Computed values

At the DD-PBE0 on HSE06 geometries level, the Vac_Al-Hf_Al associate in alpha-alumina (R-3c, no. 167) (charge +2, spin 2, about C1 symmetry, nucleus: Al with 6 O at 1.82 to 1.95 Å, 1.95 Å from the atom with the most spin, mean of 2 alike) (remark: the ground state is unsure; the isotropic part lacks core polarization) shows a ²⁷Al isotropic hyperfine coupling constant of -9.22 MHz and a ²⁷Al dipolar hyperfine coupling b (A_∥ = a_iso + 2b) of -0.35 MHz. At the PBEsol on HSE06 geometries level, the Ca_Al-C_N associate in aluminum nitride (charge -1, spin 1/2, about C3v symmetry, nucleus: Al with 4 N at 1.90 to 1.93 Å, 2.67 Å from the atom with the most spin) (remark: the isotropic part lacks core polarization) shows a ²⁷Al isotropic hyperfine coupling constant of -3.94 MHz and a ²⁷Al dipolar hyperfine coupling b (A_∥ = a_iso + 2b) of 1.11 MHz.